Rh$_2$Si (110) in Pnma, #62 (outer planes as cut: Rh/Rh/Rh/Rh at depths of 0.0/0.4/0.6/1.0 Å, axes: 5.5 × 3.9 × 7.4 Å) was studied in rev-vdW-DF2 (remark: not checked against measurements), where its work function Φ equals 4.81 eV. Within r2SCAN+rVV10//rev-vdW-DF2, Mo$_5$Si$_3$ (110) in I4/mcm, #140 (outer planes as cut: Si2/Mo2/Si/Mo2 at depths of 0.0/1.0/1.1/2.1 Å, axes: 9.7 × 9.7 × 4.9 Å) (remark: not checked against measurements) is found to have a work function Φ of 4.89 eV. Cu(100) with a quarter monolayer of I was studied in PBEsol (remark: the added element's arrangement is assumed), where its work function Φ equals 4.35 eV. When Ni2Si (Pnma) is measured, the work function is 4.9 eV. Within r2SCAN+rVV10//rev-vdW-DF2, the (111) surface of Ni2Si in Pnma (outer planes as cut: Ni/Si/Si/Ni2 at depths of 0.0/0.6/0.8/1.0 Å, axes: 5.0 × 3.7 × 7.0 Å) (remark: not checked against measurements) is found to have a work function Φ of 4.76 eV. As measured, ZrC (Fm-3m) has a work function of 3.8 eV. ZrC (110) in Fm$\bar{3}$m, #225 (slab with a stepped cut, 16.7 Å thick, in-plane periodicity 4.71 Å by 6.66 Å) was studied in r²SCAN, where its work function Φ equals 3.73 eV. Experiment gives NbSi2 (P6222) a work function of 4.34 eV. Within RPBE//rev-vdW-DF2, NbSi$_2$ (10$\bar{1}$2) in P6$_4$22, #181 (outer planes as cut: Si/Si2/Si/NbSi at depths of 0.0/0.5/0.9/1.3 Å) (remark: not checked against measurements) is found to have a work function Φ of 4.80 eV. Within RPBE//rev-vdW-DF2, TiSi (010) in Pnma, #62 (axes: 6.5 × 3.6 × 5.0 Å) (remark: not checked against measurements) is found to have a work function Φ of 3.85 eV. Within RPBE, the (111) surface of Al is found to have a work function Φ of 3.94 eV. In the lab, Pd2Si (P-62m) shows a work function of 5.1 eV. Within rev-vdW-DF2, the (10-10) surface of Pd2Si in P-62m (outer planes as cut: Pd/Si/Pd/Pd2Si at depths of 0.0/0.3/0.7/2.2 Å) (remark: not checked against measurements) is found to have a work function Φ of 4.95 eV. Within rev-vdW-DF2, PtAl$_2$ (221) in Fm$\bar{3}$m, #225 (outer planes as cut: Pt/Al2/Pt/Al2 at depths of 0.0/0.5/1.0/1.5 Å) (remark: not checked against measurements) is found to have a work function Φ of 4.53 eV. HfSi (201) in Pnma, #62 (outer planes as cut: HfSi/Si/Si/HfSi at depths of 0.0/0.6/0.9/1.6 Å, axes: 6.9 × 3.8 × 5.2 Å) was studied in optB88-vdW//rev-vdW-DF2 (remark: not checked against measurements), where its work function Φ equals 4.23 eV. Within r2SCAN+rVV10 on rescaled PBEsol geometries, CoSi$_2$ (221) (fluorite-type, no reconstruction, stoichiometric stepped surface with (111) terraces ending in a full Si-Co-Si layer, edge termination ranked most stable by PBEsol at the midpoint of the chemical potential range, minimum coordination number 6 (on Co)) (remark: not checked against measurements) is found to have a work function Φ of 5.12 eV. Within RPBE, Ta(110) with 25% of its top-layer atoms replaced by Mo (remark: the added element's arrangement is assumed) is found to have a work function Φ of 4.52 eV. Within r2SCAN+rVV10//rev-vdW-DF2, CuAl$_2$ (100) in I4/mcm, #140 (outer planes as cut: Cu2/Al2/Al2/Cu2 at depths of 0.0/1.0/2.1/3.0 Å, axes: 6.0 × 6.0 × 4.9 Å) (remark: not checked against measurements) is found to have a work function Φ of 4.40 eV. Within LDA on rescaled PBEsol geometries, the (5 4 $\bar{1}$) surface plane of NiAl in Pm$\bar{3}$m, #221 (non-reconstructed, misoriented from the (110) plane) (remark: not checked against measurements) is found to have a work function Φ of 4.86 eV. Experiment gives NiSi (Pnma) a work function of 4.7 eV. Within optB88-vdW//rev-vdW-DF2, NiSi (201) in Pnma, #62 (outer planes as cut: Ni/Si/Ni/Ni at depths of 0.0/0.2/0.3/1.1 Å, axes: 5.2 × 3.4 × 5.6 Å) (remark: not checked against measurements) is found to have a work function Φ of 4.93 eV.